Compound; Case; Method; Remark; Result
non-crystalline GeSe; reaction Ge-Se + H2O → Ge-OH + H-Se of one molecule with one Ge-Se bond, one bond selected for low E_product, r = 2.4 Å, θ(Ge–Se–Ge) = 94°, nearest neighbors of attacked Ge: 4 Se, of leaving Se: 2 Ge; r²SCAN+rVV10; a learned potential made the glass; "change in zero-point energy on forming the prereaction complex from the gas-phase molecule and the empty glass 0.08 eV; ZPVE contribution to the reaction energy ΔE_r (w.r.t. the gas-phase reactant and guest-free glass) -0.02 eV"
organosilicate glass (SiCOH) with one methyl group to each Si (modelled as Si22C22O33H66); reaction Si-CH3 + H2S → Si-SH + CH4 of one molecule with one Si-CH3 bond, at one 1.84 Å bond picked as typical, with the attacked Si bonded to O at 1.63, O at 1.63, O at 1.63 and C at 1.84 Å, and the leaving C to 3 H and 1 Si at angles of 111°, 111° and 111° to the bond; r²SCAN+rVV10; the glass is a bond-switching model; "change in zero-point energy on forming the prereaction complex from the gas-phase molecule and the empty glass 0.06 eV; ZPE(TS) − ZPE(free gas) − ZPE(empty glass) 0.04 eV; ZPE of products minus ZPE of reactants (free gas and empty glass as reactants, by-product removed to the gas phase) 0.07 eV"
Si₂₈B₆P₄O₇₅ model of BPSG with three B and two P for every 14 Si; reaction Si-O + H2S → Si-SH + H-O of one molecule with one Si-O bond, single site chosen for low TS energy, bond length: 1.66 Å, attacked Si coordination: 4 O, leaving O coordination: 1 P + 1 Si, bond angle at that O: 123°; r²SCAN+rVV10; "the glass is a bond-switching model; other bonds change too; includes a lasting rearrangement of the glass"; "change in zero-point energy on forming the prereaction complex from the gas-phase molecule and the empty glass 0.06 eV; ZPE(TS) − ZPE(free gas) − ZPE(empty glass) 0.07 eV; ZPVE contribution to the reaction energy ΔE_r (w.r.t. the gas-phase reactant and guest-free glass) 0.15 eV"
amorphous SrTiO3; reaction Ti-O + NH3 → Ti-NH2 + H-O of one molecule with one Ti-O bond, at one 1.77 Å bond picked for a low transition state, with the attacked Ti bonded to 5 O, and the leaving O to 1 Ti and 3 Sr at angles of 91°, 100° and 147° to the bond; r²SCAN+rVV10; "a learned potential made the glass; other bonds change too"; change in zero-point energy on forming the prereaction complex from the gas-phase molecule and the empty glass 0.15 eV
organosilicate glass (SiCOH) with CH2 as a quarter of its bridges (modelled as Si32C16O48H32); reaction Si-C + HBr → Si-Br + H-C of one molecule with one Si-C bond, at one 1.84 Å bond picked as typical, with the attacked Si bonded to 3 O and 1 C, and the leaving C to 2 H and 2 Si at angles of 110°, 110° and 110° to the bond; r²SCAN+rVV10; the glass is a bond-switching model; "change in zero-point energy on forming the prereaction complex from the gas-phase molecule and the empty glass 0.04 eV; ZPE(TS) − ZPE(free gas) − ZPE(empty glass) 0.08 eV; ZPVE contribution to the reaction energy ΔE_r (w.r.t. the gas-phase reactant and guest-free glass) 0.15 eV"
fluorine-doped silicate glass (SiOF) with 7 at% F (Si₃₆F₈O₆₈ supercell); reaction Si-O + HBr → Si-Br + H-O of one molecule with one Si-O bond, one bond chosen as representative, 1.62 Å long, coordination 4 O at the attacked Si and 2 Si at the leaving O, angle at that O 150°; r²SCAN+rVV10; the glass is a bond-switching model; "change in zero-point energy on forming the prereaction complex from the gas-phase molecule and the empty glass 0.05 eV; ZPVE contribution to the reaction energy ΔE_r (w.r.t. the gas-phase reactant and guest-free glass) 0.14 eV"
H-free amorphous silicon oxycarbide with 9 at.% C (Si₄₂C₁₀O₆₄ model); reaction Si-O + CH3OH → Si-OCH3 + H-O of one molecule with one Si-O bond, representative scissile bond of 1.66 Å, attacked Si center bearing 3 O and 1 C, departing O 2-fold coordinated by Si with a bond angle of 129°; r²SCAN+rVV10; the glass is a bond-switching model; "change in zero-point energy on forming the prereaction complex from the gas-phase molecule and the empty glass 0.05 eV; ZPE(TS) − ZPE(free gas) − ZPE(empty glass) -0.02 eV; ZPVE contribution to the reaction energy ΔE_r (w.r.t. the gas-phase reactant and guest-free glass) 0.09 eV"
silicon (amorphous, hydrogenated, 10 at.% H, cell formula H₁₂Si₁₀₈); reaction Si-H + NH3 → Si-NH2 + H2 of one molecule with one Si-H bond, one typical site, bond length 1.5 Å, first shell of attacked Si: H 1.50 Å, Si 2.35 Å, Si 2.36 Å, Si 2.36 Å, first shell of leaving H: 1 Si; r²SCAN+rVV10; "a learned potential made the glass; some cells of the glass have a lower form"; "change in zero-point energy on forming the prereaction complex from the gas-phase molecule and the empty glass 0.12 eV; ZPE of products minus ZPE of reactants (free gas and empty glass as reactants, by-product removed to the gas phase) -0.15 eV"
non-crystalline ZnSnO₃; reaction Zn-O + NH3 → Zn-NH2 + H-O of one molecule with one Zn-O bond, at a representative 2.1 Å Zn–O bond, attacked Zn coordinated by 6 O, leaving O by 3 Zn and 1 Sn at 89°, 107° and 148° to the bond; r²SCAN+rVV10; "a learned potential made the glass; other bonds change too; the energy may include a settling of the glass"; "change in zero-point energy on forming the prereaction complex from the gas-phase molecule and the empty glass 0.19 eV; ZPE(TS) − ZPE(free gas) − ZPE(empty glass) 0.05 eV; ZPVE contribution to the reaction energy ΔE_r (w.r.t. the gas-phase reactant and guest-free glass) 0.14 eV"
SiBCN (amorphous, 8 at% H, model formula Si₂₈B₂₄N₅₄C₈H₁₀); reaction B-C + CH3OH → B-OCH3 + H-C of one molecule with one B-C bond, one representative reaction site, r(B–C) = 1.55 Å, first shell of attacked B: 2 N + 1 C, of leaving C: 2 B + 2 Si, at 99°, 111° and 118° from the C–B bond; r²SCAN+rVV10; "the glass is a bond-switching model; this glass's gap and easiest reactions may be those of defects"; "change in zero-point energy on forming the prereaction complex from the gas-phase molecule and the empty glass 0.06 eV; ZPE(TS) − ZPE(free gas) − ZPE(empty glass) -0.06 eV; ZPVE contribution to the reaction energy ΔE_r (w.r.t. the gas-phase reactant and guest-free glass) 0.10 eV"
amorphous GeS2; reaction Ge-S + HBr → Ge-Br + H-S of one molecule with one Ge-S bond, at one 2.35 Å bond picked for a low transition state, with the attacked Ge bonded to 2 S, and the leaving S to 2 Ge at an angle of 83° to the bond; r²SCAN+rVV10; a learned potential made the glass; "change in zero-point energy on forming the prereaction complex from the gas-phase molecule and the empty glass 0.03 eV; ZPE(TS) − ZPE(free gas) − ZPE(empty glass) 0.02 eV; ZPVE contribution to the reaction energy ΔE_r (w.r.t. the gas-phase reactant and guest-free glass) 0.07 eV"
non-crystalline HfSiO₄; reaction Si-O + H2S → Si-SH + H-O of one molecule with one Si-O bond, one bond chosen as representative, 1.62 Å long, coordination 4 O at the attacked Si and 2 Si at the leaving O, angle at that O 138°; r²SCAN+rVV10; a learned potential made the glass; "change in zero-point energy on forming the prereaction complex from the gas-phase molecule and the empty glass 0.12 eV; ZPE(TS) − ZPE(free gas) − ZPE(empty glass) 0.01 eV"
amorphous SnO2; reaction Sn-O + HBr → Sn-Br + H-O of one molecule with one Sn-O bond, at one 2.05 Å bond picked as typical, with the attacked Sn bonded to 6 O, and the leaving O to 3 Sn at angles of 102° and 130° to the bond; r²SCAN+rVV10; "a learned potential made the glass; other bonds change too; includes a lasting rearrangement of the glass"; "change in zero-point energy on forming the prereaction complex from the gas-phase molecule and the empty glass 0.09 eV; ZPE(TS) − ZPE(free gas) − ZPE(empty glass) 0.05 eV; ZPVE contribution to the reaction energy ΔE_r (w.r.t. the gas-phase reactant and guest-free glass) 0.17 eV"
non-crystalline GeO₂; reaction Ge-O + CH3OH → Ge-OCH3 + H-O of one molecule with one Ge-O bond, one bond chosen as representative, 1.76 Å long, coordination 4 O at the attacked Ge and 2 Ge at the leaving O, angle at that O 116°; r²SCAN+rVV10; a learned potential made the glass; "change in zero-point energy on forming the prereaction complex from the gas-phase molecule and the empty glass 0.11 eV; ZPVE contribution to the reaction energy ΔE_r (w.r.t. the gas-phase reactant and guest-free glass) 0.07 eV"
amorphous Al2SiO5; reaction Al-O + HBr → Al-Br + H-O of one molecule with one Al-O bond, at one 1.92 Å bond picked for a low transition state and for a low product, with the attacked Al bonded to 5 O, and the leaving O to 3 Al at angles of 124° and 127° to the bond; r²SCAN+rVV10; a learned potential made the glass; "change in zero-point energy on forming the prereaction complex from the gas-phase molecule and the empty glass 0.05 eV; ZPE(TS) − ZPE(free gas) − ZPE(empty glass) 0.01 eV"
amorphous CaMgSi2O6; reaction Si-O + NH3 → Si-NH2 + H-O of one molecule with one Si-O bond, at one 1.68 Å bond picked as typical, with the attacked Si bonded to 4 O, and the leaving O to 2 Si and 1 Ca at angles of 89° and 124° to the bond; r²SCAN+rVV10; "a learned potential made the glass; other bonds change too; includes a lasting rearrangement of the glass"; "change in zero-point energy on forming the prereaction complex from the gas-phase molecule and the empty glass 0.17 eV; ZPVE contribution to the reaction energy ΔE_r (w.r.t. the gas-phase reactant and guest-free glass) 0.18 eV"